{"formula": "ThSb (thorium monoantimonide)", "case": "(110) film, about 11 Å thick, with La for the outermost Th", "xc": "DFT (PBEsol)", "density of states within about 0.2 eV of the Fermi energy [states/eV per atom]": 0.796}
{"formula": "cubic IrCaP", "sg": "P2_13, cubic", "case": "(001) face, 9.2 Å film", "xc": "HSE12s", "density of states within about 0.2 eV of the Fermi energy [states/eV per atom]": 0.470}
{"formula": "monoclinic ordered CSi0.5Ge2.5", "sg": "Pm, monoclinic", "xc": "HSE06 hybrid DFT", "density of states within about 0.4 eV of the Fermi energy [states/eV per atom]": 0.025}
{"formula": "Ru2PtNiAl4", "sg": "P4/mmm", "case": "(110) surface, 4.3 Å film", "xc": "r2SCAN meta-GGA", "remark": "doubtful", "density of states within about 0.2 eV of the Fermi energy [states/eV per atom]": 0.732}
{"formula": "rhombohedral Cu5Ag2", "sg": "R-3m, rhombohedral", "case": "(10-11) face, 11.5 Å film", "xc": "r²SCAN+SOC", "WF [eV]": 4.45}
{"formula": "BaSr3Zn2", "sg": "P4mm", "case": "(110) surface, 5.5 Å film", "xc": "r²SCAN+SOC", "remark": "doubtful: it includes the strain energy of another functional's geometry", "surface energy σ [J/m^2]": 0.45}
{"formula": "triclinic Nb5C2", "sg": "P-1, triclinic", "case": "neutral Vac_Nb (site 2 of 3), 28-atom cell, C-rich", "xc": "DFT (PBEsol)", "formation energy [eV]": 3.43}
{"formula": "tetragonal Tl5Te2Br", "sg": "I4/mcm, tetragonal", "xc": "r2SCAN meta-GGA", "a [Å]": 9.125, "c lattice constant [Å]": 13.17}
{"formula": "triclinic ZnPt4SrSb", "sg": "P-1, triclinic", "case": "neutral Pt_i, 42-atom cell", "xc": "r2SCAN meta-GGA", "density of states within about 0.4 eV of the Fermi energy [states/eV per atom]": 0.303}
{"formula": "monoclinic BaMoO4 (barium molybdate)", "sg": "C2/c, monoclinic", "case": "Si_Mo, 1 in 4", "xc": "r2SCAN meta-GGA", "substitution energy E_sub [eV]": 2.81}
{"formula": "Pd2Te3", "sg": "R-3m", "case": "neutral Te vacancy (6-fold site), 35-atom cell, Pd-rich", "xc": "r²SCAN+D3(BJ)", "formation energy [eV]": 1.25}
{"formula": "orthorhombic PdTiSi", "sg": "Pnma, orthorhombic", "case": "(010) face, 3.7 Å film", "xc": "HISS+SOC", "calculated band gap [eV]": 0.00}
{"formula": "stannite copper zinc silicon sulfide", "case": "Sb_S, 1 in 16", "xc": "r²SCAN+D3(BJ)-ATM", "remark": "doubtful", "total spin magnetic moment of the cell [μ_B]": 0.333, "largest on-site spin moment [μ_B]": 0.054}
{"formula": "Sr3Pd3Si", "sg": "P-1", "case": "neutral Pd vacancy (next to 2 Pd), 28-atom cell", "xc": "r²SCAN+D3(BJ)-ATM", "density of states within about 0.4 eV of the Fermi energy [states/eV per atom]": 0.474}
{"formula": "CuSn2", "sg": "Fm-3m", "case": "(111) surface, 11.1 Å film", "xc": "r2SCAN meta-GGA", "WF [eV]": 4.23}
{"formula": "tetragonal CdCu2GeTe4", "sg": "I-42m, tetragonal", "case": "Mg_Cu, 1 in 8", "xc": "HSE06 hybrid DFT", "remark": "doubtful", "calculated largest gap near E_F [eV]": 0.568}